Calculated properties

| Compound | Symmetry | Functional | Cell volume per atom [A^3/atom] |
|---|---|---|---|
| triclinic SbSe2F6 | P-1, triclinic | r2SCAN+D4 | 16.9 |
| CoAlGe | Pnma | r2SCAN | 14.1 |